DFT results

Ag2GeY6 [P-62m]; r2SCAN; magnetic moment per atom 0.4 μB per atom
CoO8Pt3 [R-3m]; r²SCAN+rVV10; magnetic moment per atom 0.0 μB per atom
Cr2Li3O5 [P-1]; r²SCAN+U; magnetic moment per atom 0.0 μB per atom
Au3CsF12Na4 [Im-3]; r2SCAN; magnetic moment per atom 0.1 μB per atom
CuPtTaO6 [P42nm]; r2SCAN; magnetic moment per atom 0.0 μB per atom
CoRh6V2 [Fmmm]; r2SCAN; magnetic moment per atom 0.1 μB per atom
K3Pu2Cl8 [Cmmm]; r²SCAN+rVV10; magnetic moment per atom 0.8 μB per atom
Ti4Nb3 [P21/m]; r2SCAN; magnetic moment per atom 0.0 μB per atom
CuNi5Pd6 [Immm]; r2SCAN; magnetic moment per atom 0.5 μB per atom
CoF2N2 [P-3m1]; r²SCAN+rVV10; magnetic moment per atom 0.0 μB per atom
CuMnNi2 [I-4m2]; r2SCAN; magnetic moment per atom 0.1 μB per atom
Co3In2Ta [P4/mmm]; r2SCAN; magnetic moment per atom 0.0 μB per atom
TaS2 [Fmm2]; r²SCAN+rVV10; magnetic moment per atom 0.2 μB per atom
Al3RuSc2 [P6_3/mmc]; r2SCAN; magnetic moment per atom 0.1 μB per atom
Cl6KMoTl2 [R-3m]; r²SCAN+U+rVV10; magnetic moment per atom 0.0 μB per atom
Mn2V9 [C2/m]; r2SCAN; magnetic moment per atom 0.0 μB per atom
PtY8 [P-62m]; r2SCAN; magnetic moment per atom 0.1 μB per atom
Fe2LaO6Sn [P1]; r²SCAN+U; magnetic moment per atom 0.1 μB per atom
CoFeSi2 [P2_1]; r2SCAN; magnetic moment per atom 0.3 μB per atom
C3Cr4Si3Zr2 [C2/c]; r2SCAN; magnetic moment per atom 0.0 μB per atom
Fr4RhO5 [I4]; r2SCAN; magnetic moment per atom 0.0 μB per atom
CaFe2O4 [Pmmn]; r²SCAN+U; magnetic moment per atom 0.0 μB per atom
Pu2SeS2 [Immm]; r²SCAN+rVV10; magnetic moment per atom 0.0 μB per atom
LiO6PPu [P-1]; r2SCAN; magnetic moment per atom 0.2 μB per atom
IrNi5Zn2 [P-1]; r2SCAN; magnetic moment per atom 0.4 μB per atom
Cl7KTi2 [P2_1/m]; r²SCAN+U+rVV10; magnetic moment per atom 0.0 μB per atom
HfMnAs [P21/m]; r2SCAN; magnetic moment per atom 0.3 μB per atom
FeMo3Ta4 [Pmmm]; r2SCAN; magnetic moment per atom 0.0 μB per atom
IrPtSr [Imma]; r2SCAN; magnetic moment per atom 0.0 μB per atom
Fe4Si2Y [Pnnm]; r2SCAN; magnetic moment per atom 1.3 μB per atom
Fe9Ge4La [I4/mcm]; r2SCAN; magnetic moment per atom 1.7 μB per atom
Al2Ti3W [P4/mmm]; r2SCAN; magnetic moment per atom 0.0 μB per atom